DFT (PBE) gives a sheet of CdI2 a calculated band gap of 2.47 eV.